- Pd-Ni-Zn-Cd compound Pd2Ni4ZnCd5 (I4/mmm), external pressure of 3 GPa: DFT-r2SCAN length of lattice vector a 4.166 Å, c-axis length 20.19 Å, theoretical density 10.19 g cm⁻³, average distance from each atom to its closest neighbor 2.638 Å, shortest center-to-vertex distance in the Cd coordination polyhedron 2.555 Å, longest Cd bond length in the first coordination shell 3.181 Å
- hafnium silicide (Hf3Si2) (P4/mbm), (110) plane strained biaxially by -1%: AM05 V/N 17.3 Å³/atom
- CdRh2In (Fm-3m): DFT-PBEsol electronic DOS in a window of about ±0.2 eV centered on the Fermi energy 0.359 states/eV per atom, average electron speed at the Fermi level 6.080 10⁵ m/s
- Au2AgIn (C2/m): SevenNet-0 (machine-learned potential) (remark: without LO-TO splitting) highest-frequency Γ mode without LO–TO splitting 115 1/cm
- sodium lithium indium oxide (Na3Li2InO4) (C2): WC heat of formation -1.49 eV atom⁻¹
- Ga4S4TeSe (Imm2): DFT-HSE06 (remark: doubtful: it includes the strain energy of another functional's geometry) mixing enthalpy with respect to I41md Ga2S2Te and I41md Ga2S2Se 1.592 meV/atom
- Na2TlSbSe4 (I-42m), with the lattice vectors of Na2TlPSe4: DFT-HSE06 calculated minimum direct band gap 2.505 eV
- Mg-Cd-Sn compound MgCd2Sn (P4/mmm): LAK V/N 24.3 Å³/atom
- Nb6SbAl (Pm-3): rev-vdW-DF2 electronic DOS in a window of about ±0.2 eV centered on the Fermi energy 1.377 states/eV per atom
- mercury zinc selenide (HgZn3Se4) (R3m): DFT-PBEsol lowest zone-center optical phonon frequency (negative if imaginary) 24.10 1/cm, κL (⊥ c, 300 K) 2.860 W/(m·K)
- zirconium titanium zinc nitride (ZrTiZnN) (P2/m): DFT-r2SCAN average distance between Ti and its 3 nearest neighbours 2.137 Å, average distance between Zr and its 3 nearest neighbours 2.210 Å
- Mo-Ni compound MoNi2 (P6/mmm): DFT-r2SCAN C13 131.6 GPa, C33 520.4 GPa, C44 63.85 GPa, Poisson's ratio (Voigt–Reuss–Hill average) 0.329, polycrystalline P-wave velocity 6.280 km s⁻¹, polycrystalline transverse sound velocity 3.172 km s⁻¹
- Tl3VSe2S2 (Fmm2): DFT-r2SCAN mean nearest-neighbor distance dNN(Se) 2.294 Å
- Mg2SnGeN4 (I-4): DFT-PBEsol calculated bandgap 1.71 eV
- Ba2Li2CoO2Se2 (I4/mmm): PET-OMat-S (machine-learned potential) (remark: doubtful: it relaxed to a cell whose proportions differ from the given one's by over 8%; without LO-TO splitting) highest-frequency Γ mode without LO–TO splitting 404 1/cm
- Y-Cu-Tl compound YCuTl5 (P4/mmm), with the lattice vectors of YCuIn5: SevenNet-l3i5 (machine-learned potential) (remark: without LO-TO splitting) highest-frequency Γ mode without LO–TO splitting 124 1/cm
- W-Ru-Rh-Pt compound WRuRhPt (Pmmm): DFT-r2SCAN electron-phonon resistivity at 300 K 23.9 uOhm cm
- Mg2Zn2SSe3 (P3m1), -1% uniaxial strain along [11-20]: DFT-r2SCAN (remark: without LO-TO splitting) highest-frequency Γ mode without LO–TO splitting 374 1/cm
- Li3SbSeS3 (Cm): DFT-PBEsol V/N 22.1 Å³/atom
- Y2AsTe (R3m): r²SCAN+SOC calculated bandgap 0.00 eV
- SnTiGe2Te2 (P4mm), -1.2% [001] uniaxial strain: DFT-PBEsol electronic DOS in a window of about ±0.2 eV centered on the Fermi energy 0.440 states/eV per atom, strain-induced change in total energy 0.871 meV/atom, σ (uniaxial, tension positive) -1.075 GPa
- As2Sb2S3 (R-3m): rVV10 heat of formation -0.09 eV atom⁻¹
- scandium yttrium aluminum nitride (Sc2YAl2N5) (R3m): EV93 (remark: doubtful) one-third of the trace of the high-frequency dielectric tensor 9.265, mean long-wavelength refractive index 3.044
- WMoRu2 (Pmmm): rev-vdW-DF2 V/N 14.6 Å³/atom
- zinc-blende InP (F-43m), shear strain of +1.8% between the [001] and [110] directions: DFT-r2SCAN strain-induced change in total energy 1.195 meV/atom, shear stress component 0.826 GPa
- Al2PAs (P-4m2), -1% biaxial strain in the (110) plane: DFT-PBEsol V/N 21.4 Å³/atom
- cesium rubidium palladium selenide (Cs3RbPd2Se4) (C2): PET-OMAD-S+D3(BJ) (machine-learned potential) polycrystalline shear modulus in the Voigt-Reuss-Hill approximation 14.76 GPa, Hill-averaged Young's modulus 38.66 GPa, maximum phonon frequency at Γ (simulation cell) 240.6 1/cm, Poisson's ratio (Voigt–Reuss–Hill average) 0.309, polycrystalline P-wave velocity 3.019 km s⁻¹, polycrystalline transverse sound velocity 1.587 km s⁻¹
- ZrTi2MoGe2 (P4mm): rSCAN electronic DOS in a window of about ±0.2 eV centered on the Fermi energy 0.606 states/eV per atom
- La-Ti-Cu-Ga compound LaTiCu2Ga (I-4m2): HISS (remark: doubtful: it relaxed to a cell whose proportions differ from the given one's by over 8%) bulk modulus B 87 GPa
- Hf3Zr (Pmm2): DFT-r2SCAN theoretical density 11.49 g cm⁻³, average distance from each atom to its closest neighbor 3.139 Å, length of lattice vector a 3.210 Å, length of lattice vector b 5.073 Å, c-axis length 5.559 Å, ⟨dNN⟩ (Hf site, 12-fold coordination) 3.175 Å
- Ba2Mg2Se3S (Pmm2): DFT-PBEsol bulk modulus B 47 GPa
- Zr3RhZn3Ge2 (P-62m): DFT-PBEsol bulk modulus B 138 GPa